First-principles data

HSE06 predicts that tantalum replacing zirconium (next to 3 S and 3 Se) in a sheet of TiZr2S3Se3 (1 in 6) (remark: doubtful: it includes the strain energy of another functional's geometry) has a substitution energy of 2.1 eV.
mTASK gives a neutral vacancy on the silver sublattice (site 2 of 3) in tetragonal AlZn3Ag4Ca2 [P-4m2] (30-atom cell) (remark: doubtful) a density of states within about 0.4 eV of the Fermi level of 0.350 states/eV per atom.